Computed values

pristine (-111) facet of m-HfO<sub>2</sub>, surface Hf atom (bonded to 5 O, and to 2 F of the adsorbate; 0.4 Å below the adsorbate-free surface's top heavy atom) beside reacted XeF2 (split into Xe (on Hf) and 2 × F (on Hf)), coverage = 0.76/nm2 by r²SCAN ΔSCF on r²SCAN+rVV10 geometries (remark: its lab check passed, but had no case like this; other products may be lower; less sure for a transition metal in a compound) → core-level Hf 4f7/2 binding-energy shift (relative to the substrate's own line) 0.04 eV, initial-state part of the Hf 4f7/2 shift (relative to the substrate's own line) -0.28 eV, final-state (screening) part of the Hf 4f7/2 shift (relative to the substrate's own line) 0.32 eV